hexagonal Sc2InSe (P63/mmc, No. 194), neutral vacant indium site (Va_In), In-rich
functional: r2SCAN
formation enthalpy: 2.60 eV

rhombohedral TbBiSe3 (R3m, No. 160), neutral vacant selenium site (Va_Se), Se-rich
functional: r2SCAN+rVV10
formation enthalpy: 2.18 eV

tetragonal Sc4TiN4 (I4/m, No. 87), neutral vacant nitrogen site (Va_N), N-rich
functional: r2SCAN
formation enthalpy: 4.61 eV

double perovskite Ca3TeO6, neutral vacant oxygen site (Va_O), O-rich
functional: r2SCAN
formation enthalpy: 3.93 eV

Ti2V3C4 (C2/m), neutral C vacancy, C-rich
functional: r2SCAN
formation enthalpy: 1.11 eV

monoclinic SrP3 (C2/m, No. 12), neutral vacant strontium site (Va_Sr), Sr-rich
functional: r2SCAN
formation enthalpy: 3.94 eV

RbBiS2 (R-3m), neutral Bi vacancy, Bi-rich
functional: r2SCAN+rVV10
formation enthalpy: 3.92 eV

rhombohedral perovskite BiAlO3, neutral vacant oxygen site (Va_O), O-rich
functional: r2SCAN+rVV10
formation enthalpy: 5.37 eV